Simulation summary

Formula	Space group	Case	Theory	Remark	Result
hafnium titanium vanadium oxide Hf<sub>2</sub>TiVO<sub>8</sub>	Cmm2	-	DFT (PBE)	doubtful	density of electronic states g(E) within roughly 0.4 eV on either side of the Fermi level 0.278 states/eV per atom; spin polarization P close to the Fermi level 97.85 %
Mg	Fm-3m	neutral carbon in an interstitial position (C<sub>i</sub>), cell size N<sub>atoms</sub> = 27	LAK	-	density of electronic states g(E) within roughly 0.4 eV on either side of the Fermi level 0.368 states/eV per atom
AuInSn2	P4mm	-	RPBE	-	density of electronic states g(E) within roughly 0.4 eV on either side of the Fermi level 0.453 states/eV per atom
Re2CrMoO12	I4/mmm	-	DFT (PBE)	-	density of electronic states g(E) within roughly 0.4 eV on either side of the Fermi level 0.245 states/eV per atom
Bi<sub>3</sub>Sb<sub>3</sub>Se<sub>4</sub>S<sub>2</sub>	P3m1	neutral antimony on the selenium site (SbSe) (site 2 of 4), cell size N<sub>atoms</sub> = 36	rev-vdW-DF2	-	density of electronic states g(E) within roughly 0.4 eV on either side of the Fermi level 0.208 states/eV per atom
ThCr2Si2-type BaRh<sub>2</sub>As<sub>2</sub>	-	aluminum on the arsenic site (AlAs), site fraction 1/10	r2SCAN meta-GGA	-	density of electronic states g(E) within roughly 0.4 eV on either side of the Fermi level 0.602 states/eV per atom
titanium iridium oxide TiIrO<sub>4</sub>	Cmmm	neutral hydrogen in an interstitial position (H<sub>i</sub>), cell size N<sub>atoms</sub> = 24	DFT (PBE)	-	density of electronic states g(E) within roughly 0.4 eV on either side of the Fermi level 0.318 states/eV per atom
SiSn	P3m1	-	DFT (PBEsol)	doubtful	density of electronic states g(E) within roughly 0.4 eV on either side of the Fermi level 0.153 states/eV per atom
Si<sub>3</sub>CGe<sub>2</sub>	P3m1	-	GFN1-xTB (tight binding)	-	density of electronic states g(E) within roughly 0.4 eV on either side of the Fermi level 0.108 states/eV per atom
titanium germanide Ti<sub>5</sub>Ge<sub>3</sub>	P6<sub>3</sub>/mcm	-	r2SCAN meta-GGA	-	density of electronic states g(E) within roughly 0.4 eV on either side of the Fermi level 0.661 states/eV per atom
HfZrCO	R3m	F substituting for O, 1 in 7	r2SCAN meta-GGA	-	density of electronic states g(E) within roughly 0.4 eV on either side of the Fermi level 0.298 states/eV per atom
PbSnSSe	P3m1	As substituting for Se, 1 in 9	rev-vdW-DF2	-	density of electronic states g(E) within roughly 0.4 eV on either side of the Fermi level 0.132 states/eV per atom
Nb<sub>5</sub>C<sub>2</sub>N<sub>3</sub>	P-6m2	-	DFT (PBE)	-	density of electronic states g(E) within roughly 0.4 eV on either side of the Fermi level 0.426 states/eV per atom
simple cubic Ge	-	substitutional silicon atom (SiGe), site fraction 1/32	r2SCAN meta-GGA	-	density of electronic states g(E) within roughly 0.4 eV on either side of the Fermi level 0.436 states/eV per atom
GeSb<sub>2</sub>Te<sub>4</sub>	R-3m	lithium on the germanium site (LiGe), site fraction 1/4	DFT (PBEsol)	-	density of electronic states g(E) within roughly 0.4 eV on either side of the Fermi level 0.424 states/eV per atom
zirconium titanium nitride ZrTi<sub>2</sub>N<sub>3</sub>	C2/m	-	DFT-LDA	-	density of electronic states g(E) within roughly 0.4 eV on either side of the Fermi level 0.394 states/eV per atom
indium gallium selenide InGaSe<sub>2</sub>	P4/mmm	-	DFT (PBEsol)	-	density of electronic states g(E) within roughly 0.4 eV on either side of the Fermi level 0.379 states/eV per atom
In<sub>3</sub>PSb<sub>2</sub>	P3m1	lead on the indium site (PbIn) (next to 4 Sb), site fraction 1/12	DFT (PBEsol)	-	density of electronic states g(E) within roughly 0.4 eV on either side of the Fermi level 0.137 states/eV per atom
Si2CGe	P3m1	-	rev-vdW-DF2	-	density of electronic states g(E) within roughly 0.4 eV on either side of the Fermi level 0.187 states/eV per atom
rock-salt LuS	Fm-3m	-	DFT (PBEsol)	-	density of electronic states g(E) within roughly 0.4 eV on either side of the Fermi level 0.398 states/eV per atom
orthorhombic Mo₂VReS₈	Pmm2	Mo_S (q = 0) center (next to 2 Mo and 1 Re), 24-atom simulation cell	optB88-vdW	-	density of electronic states g(E) within roughly 0.4 eV on either side of the Fermi level 0.326 states/eV per atom
FeWCoNi	Cmme	-	DFT-LDA	-	density of electronic states g(E) within roughly 0.4 eV on either side of the Fermi level 1.001 states/eV per atom; spin polarization P close to the Fermi level -15.06 %; highest spin magnetic moment among all atomic sites 1.303 Bohr magnetons
Ti-Ta-Ru compound Ti<sub>3</sub>Ta<sub>2</sub>Ru<sub>5</sub>	P2/m	-	AM05+SOC	-	density of electronic states g(E) within roughly 0.4 eV on either side of the Fermi level 0.940 states/eV per atom
C14 Mg<sub>2</sub>Y	P6<sub>3</sub>/mmc	neutral yttrium on the magnesium site (YMg) (site 1 of 2), cell size N<sub>atoms</sub> = 36	r2SCAN meta-GGA	-	density of electronic states g(E) within roughly 0.4 eV on either side of the Fermi level 0.981 states/eV per atom